Within HSE06 ΔSCF on r2SCAN+rVV10 geometries, a Si atom (bonded to 2 N and 2 C) of intact adsorbed SiMe2(NMe2)2 on fluorinated w-ZnO(10-10), 11.9 F nm⁻² (surface concentration Γ = 0.75 nm⁻²) (remark: its lab check passed, but had no case like this; the surface is metastable, as it has a lower form; a bond of the surface opens) is found to have a Si 2p3/2 binding energy (referenced to the vacuum level of the adsorbate-free surface, calibrated to one measured line) of 107.83 eV.
A surface Si atom (bonded to 3 Si, and to F of the adsorbate; 0.3 Å above the adsorbate-free surface's top heavy atom) beside reacted HF (split into F (on Si) and H (on Si)) on clean Si(111) 2×2, adatom/rest-atom reconstructed (surface concentration Γ = 0.65 nm⁻²) was studied in PBEsol ΔSCF on r2SCAN+rVV10 geometries (remark: the real surface's full reconstruction is left out; other products may be lower), where its Si 2p3/2 binding energy (referenced to the vacuum level of the adsorbate-free surface, calibrated to one measured line) equals 105.59 eV and its EB(Si 2p3/2) − EB(substrate Si 2p3/2) equals 1.36 eV.